Formula  Case  Method  Remark  Result
RuCl3(a) → RuCl2(a) + Cl(a) on the Ru(0001) facet  -  harmonic transition-state theory on r2SCAN+rVV10//rev-vdW-DF2  the same calculation in rev-vdW-DF2 missed its lab check on barriers; no saddle, as the path falls straight to the products  log10 of the forward rate constant in s⁻¹ at 200 °C 13.0; log10 of the forward rate constant in s⁻¹ at 300 °C 13.1; log10 of the forward rate constant in s⁻¹ at 400 °C 13.1; log10 of the backward rate constant in site⁻¹ s⁻¹ at 300 °C and unit coverages 5.0
the reaction Rh(acac)(cod)* → Rh(cyclo[CH2CH2CHCHCH2CHCHCH])(acac)* + H* on Rh(111) precovered with 0.6 acac per nm²  1.57 nm² cell, acac: acetylacetonate, cod: 1,5-cyclooctadiene  harmonic transition-state theory on optB88-vdW//rev-vdW-DF2  the same calculation in rev-vdW-DF2 missed its lab check on clean surfaces' barriers; may be too fast, as any rise to the separated fragments isn't counted  log10 of the forward rate constant in s⁻¹ at 200 °C 6.3; log10 of the forward rate constant in s⁻¹ at 300 °C 7.6; log10 of the forward rate constant in s⁻¹ at 400 °C 8.4; base-10 logarithm of the reaction probability per incident gas molecule at 300 °C, if not blocked by the layer 0.0
surface decomposition of SiF2I2* to SiFI2* + F* on the Si termination of TiSi2(111) in the C54 phase  -  harmonic transition-state theory on rev-vdW-DF2  this method missed its lab check on barriers; a lower path, on which other bonds change too, may exist; only an estimate, as no saddle converged  log10 of the forward rate constant in s⁻¹ at 200 °C 6.1; log10 of the forward rate constant in s⁻¹ at 300 °C 7.4; log10 of the forward rate constant in s⁻¹ at 400 °C 8.3; log10 of the backward rate constant in site⁻¹ s⁻¹ at 300 °C and unit coverages 1.7; log10 of the reaction probability per incident gas molecule at 300 °C -6.0
dissociation of adsorbed CH3OH into adsorbed CH3 and OH on Ni/Si-terminated NiSi(010) (lattice parameters b < a < c)  -  harmonic transition-state theory on RPBE//rev-vdW-DF2  -  log10 of the forward rate constant in s⁻¹ at 200 °C 4.1; log10 of the forward rate constant in s⁻¹ at 300 °C 5.9; log10 of the forward rate constant in s⁻¹ at 400 °C 7.2; log10 of the backward rate constant in site⁻¹ s⁻¹ at 300 °C and unit coverages -9.8; log10 of the reaction probability per incident gas molecule at 300 °C -8.7
the reaction SiH2OCH3* → CH3O* + SiH2* on Si-terminated TaSi2(10-12)  -  harmonic transition-state theory on optB88-vdW//rev-vdW-DF2  the same calculation in rev-vdW-DF2 missed its lab check on barriers; the surface itself rearranges  log10 of the forward rate constant in s⁻¹ at 200 °C 10.3; log10 of the forward rate constant in s⁻¹ at 300 °C 10.8; log10 of the forward rate constant in s⁻¹ at 400 °C 11.1
the reaction CHCHCHC(C)CH* → CHCHCH* + CHCC* on Ni-terminated δ-Ni2Si(100) (axes b < a < c)  -  harmonic transition-state theory on r2SCAN+rVV10//rev-vdW-DF2  the same calculation in rev-vdW-DF2 missed its lab check on barriers  log10 of the forward rate constant in s⁻¹ at 200 °C -1.1; log10 of the forward rate constant in s⁻¹ at 300 °C 1.5; log10 of the forward rate constant in s⁻¹ at 400 °C 3.3; log10 of the backward rate constant in site⁻¹ s⁻¹ at 300 °C and unit coverages 0.8
MoF5* + AlH3* → AlH3F* + MoF4* on Mo(110)  -  harmonic transition-state theory on r2SCAN+rVV10//rev-vdW-DF2  the same calculation in rev-vdW-DF2 missed its lab check on barriers; a reactant or product has no intact minimum; further bonds break past the saddle  log10 of the forward rate constant in s⁻¹ at 200 °C, per site at unit coverages 4.4; log10 of the forward rate constant in s⁻¹ at 300 °C, per site at unit coverages 5.9; log10 of the forward rate constant in s⁻¹ at 400 °C, per site at unit coverages 6.9
reaction Ni(CH3CH(CH2)NC(CH3)NCH(CH3)CH3)(iPr-amd)* → Ni(iPr-amd)* + CH3CH(CH2)NC(CH3)NCH(CH3)CH3* on Al/Ni-terminated NiAl(110)  iPr-amd: N,N'-diisopropylacetamidinate  harmonic transition-state theory on r2SCAN+rVV10//rev-vdW-DF2  the same calculation in rev-vdW-DF2 missed its lab check on barriers  log10 of the forward rate constant in s⁻¹ at 200 °C 10.1; log10 of the forward rate constant in s⁻¹ at 300 °C 10.6; log10 of the forward rate constant in s⁻¹ at 400 °C 11.0; log10 of the backward rate constant in site⁻¹ s⁻¹ at 300 °C and unit coverages 7.9